Computed values

Crystal	Space group	Functional	ΔEf [eV per atom]
MnFeCoAs	I41/amd, tetragonal	r²SCAN	-0.17
Ta3Ru5B2	P4/mbm	GGA-PBE	-0.52
TbAu4Cd3	Im-3m, cubic	r²SCAN	-0.36
Pa2Mo2O11	Cmm2, orthorhombic	r²SCAN	-2.85
CaIrO3	Cmcm, orthorhombic	r2SCAN+rVV10	-1.95
CsNaPtAs2	Cmcm, orthorhombic	r2SCAN+rVV10	-0.60
Rb2NiPdF6	I4/mmm, tetragonal	HSE	-2.32
La2Hf2N7	C2/m, monoclinic	r²SCAN	-1.10
Li4BaTe3	P4/mmm, tetragonal	HSEsol	-1.37
LiOH·2H2O	Ama2	r2SCAN+rVV10	-1.26
BaReO3	C2/m	r²SCAN	-2.36
MnPO4	I-4, tetragonal	r2SCAN+U	-2.26
KLiSi2	I-42d, tetragonal	r²SCAN	-0.12
LaRe2Si2	Imma, orthorhombic	GGA-PBE	-0.54
TlAuI2	Pnnm, orthorhombic	HSE	-0.46
K2LiVP2	Ibam, orthorhombic	r2SCAN+rVV10	-0.69